Calculated properties

compound  symmetry  case  functional  minimum optical phonon frequency ω_min at the Γ point (imaginary modes negative) [1/cm]
WAs2 (tungsten diarsenide)  I4/mmm  -  PBEsol  129.2
H2FeO2  -  free-standing 2D crystal, -0.5% equibiaxial in-plane strain  r2SCAN  236.8
NiCoS2  P-3m1  -  MACE-MPA-0 (machine-learned potential)  11.48
W3Ag  R-3m  -  MACE-MPA-0 (machine-learned potential)  -29.49
SnS2  -  sheet  PBEsol  192.9
Al4BiAs2Sb  R3m  -  MACE-MPA-0 (machine-learned potential)  37.92
chalcopyrite copper gallium selenide  -  pressure: 6 GPa  PBEsol  50.01
NiAs-type zirconium monotelluride  -  -  PBEsol  129.1